DFT results

We ran r²SCAN on a (100)-oriented surface of rocksalt InAs and found that its surface energy is 0.42 J/m2. As measured, InAs (F-43m) has a surface energy of 0.43 J/m² (single crystal, (110) face, indentation).
When Li2SiO3 in Cmc21 is calculated with TASK, the theoretical excess of the least direct gap over the band gap in TASK is 0.29 eV.
We ran r²SCAN on a (10-10)-oriented surface of Ba2 Ge5 O18 Si3 in P-6 (remark: may be polar) and found that its surface energy is 1.39 J/m2.
We ran r²SCAN on a (10-12)-oriented surface of Al1 In1 O3 in P63/mmc and found that its surface energy is 1.46 J/m2.